GaVO4 (P1); AM05 (remark: doubtful: it includes the strain energy of another functional's geometry); formation enthalpy: -2.2 eV/atom
rhombohedral La6TaO12 (R-3, rhombohedral); DFT (PBEsol); formation enthalpy: -3.4 eV/atom